DFT results

At the r2SCAN level, K2CuAl3F12 in R-3m shows a formation energy of -3.39 eV per atom.
According to r2SCAN, ZrPtAgIn in F-43m has a states at Fermi level with spin-orbit coupling of 0.33 per eV per atom.
At the r²SCAN+rVV10 level, K2CaMgAs2 in P-4m2 shows a quadrupole coupling size (Ca) of 1.17 MHz, a highest NQR line (Ca) of 0.251 MHz, a field gradient Vzz (Mg) of 0.90 ×10²¹ V/m², a field gradient's asymmetry (Mg) of 0.00, a quadrupole coupling size (Mg) of 4.32 MHz and a highest NQR line (Mg) of 1.30 MHz.
According to r²SCAN+U, RbCeCr2O8 in C2/m has a formation energy of -2.31 eV per atom.
At the r2SCAN level, Ba3ZnIn3 in C2/m shows a states at the Fermi level of 0.52 per eV per atom.
According to r²SCAN+rVV10, RbTlSiSeS2 in C2/m has an energy above hull of 2 meV/atom, a cohesive energy of 3.78 eV/atom, a density of 4.44 g/cm³ and a formation energy with spin-orbit coupling of -0.946 eV/atom.
At the r²SCAN+rVV10 shifted to the HSE06 gap level, Rb2K2CdAs2 in R-3m shows a refractive index at 589 nm (across c) of 2.51 and a refractive index at 589 nm (along c) of 3.61.
At the r²SCAN+U level, Mg30CoCrO32 in P4/mmm shows a nearest neighbours (Mg–O) of 1.99 Å, a nearest neighbours (Cr–O) of 2.02 Å and a nearest neighbours (Co–O) of 2.20 Å.
According to r²SCAN+rVV10, InH3Br6 in R-3 has a mean Bader charge (In) of 1.53 e, a mean Bader charge (H) of 0.29 e and a mean Bader charge (Br) of -0.40 e.
According to r²SCAN+rVV10, C9H7Br2NO2 in Cc has a formation energy of -0.12 eV per atom.
At the r2SCAN level, BiScO3 in C2/m shows a distance to the next valence band of 0.51 eV.
At the r2SCAN level, Y2PtGe6 in Amm2 shows an electrons per atom (filled shells, Ge 4p) of 2.7 and a band centre from the Fermi level (filled shells, Ge 4p) of -3.51 eV.
According to r²SCAN+rVV10 shifted to the HSE06 gap, CsSrTmBr6 in P312 (remark: 4f levels left out) has an onset of direct absorption at 1 per μm of 6.12 eV, a calculated onset above band gap of 0.08 eV, an onset of direct absorption at 10 per μm of 6.23 eV, a direct absorption at 589 nm of 0.00 per μm and an efficiency of an ideal solar cell 0.5 μm thick by direct absorption of 0.0 %.
At the r²SCAN+SOC level, Rb2TlTaSe4 in I-42m shows a r2SCAN gap with the coupling of 2.42 eV.
At the r2SCAN level, Ba2Pt6SiP in R-3m shows a plasma frequency of 3.58 eV, a rms Fermi velocity of 5.27 ×10⁵ m/s, a resistivity times mean free path of 21.6 ×10⁻¹⁶ Ω m², a lowest plasma frequency of 2.23 eV, a highest plasma frequency of 4.09 eV and a resistivity times mean free path along best axis of 16.8 ×10⁻¹⁶ Ω m².
At the r²SCAN+U level, Mn5Sn(PO4)6 in P1 shows a mean Bader basin volume (Mn) of 9.0 Å³, a mean Bader basin volume (Sn) of 9.6 Å³, a mean Bader basin volume (P) of 2.8 Å³ and a mean Bader basin volume (O) of 15.3 Å³.
According to r2SCAN, RhZn2 in Cmcm has a mean Bader basin volume (Rh) of 17.1 Å³ and a mean Bader basin volume (Zn) of 11.6 Å³.
At the r2SCAN level, LaY3B24 in P4/mmm (remark: metallic, and in good metals electrons carry most of the heat) shows a bulk over shear modulus of 1.83, a longitudinal sound speed of 8.80 km/s, a transverse sound speed of 4.95 km/s, a mean sound speed of 5.51 km/s, a Debye temperature of 764 K and a minimum lattice thermal conductivity of 2.3 W/(m K).
At the r2SCAN level, Ba2YRuO6 in Fm-3m shows an elastic constant (C11) of 298 GPa, an elastic constant (C12) of 73.8 GPa and an elastic constant (C44) of 68.4 GPa.
According to r²SCAN+U, CaNiP4O12 in C2/c has an elastic constant (C46) of -8.1 GPa.
At the r2SCAN level, PbBe2(BO3)2 in P-1 shows a formation energy of -2.48 eV per atom.
According to r2SCAN, tungsten bronze Ba3TiNb4O15 has a distance to the next valence band of 0.00 eV.
According to r2SCAN, Ba2RhPtGa in P4/nmm has a reflectance (450 nm) of 39 %, a reflectance (550 nm) of 39 %, a reflectance (633 nm) of 37 % and a reflectance (650 nm) of 38 %.
According to r2SCAN, LiSr2Ge3 in Fmmm has an elastic constant (C11) of 106 GPa, an elastic constant (C12) of 15.2 GPa, an elastic constant (C13) of 25.9 GPa, an elastic constant (C22) of 75.9 GPa, an elastic constant (C23) of 14.4 GPa and an elastic constant (C33) of 111 GPa.